According to DFT (PBEsol), Co2 Ni1 Si2 V1 in No. 31 (P = 6 GPa) has a computed energy band gap of 0.0 eV. According to DFT (PBE), Cd1 Mg1 O6 Sn2 in No. 146 (remark: without LO-TO splitting) has a top zone-centre optical mode of 589 cm⁻¹. At the DFT (PBE) level, CoAgAl2 in P4/mmm (-3.6% biaxial strain in the (001) plane, other dimensions held) shows a magnetization M of 0.1 μB per atom. At the HSE06@PBE level, SrC2N2Se2 in C2/c shows a computed energy band gap of 4.3 eV.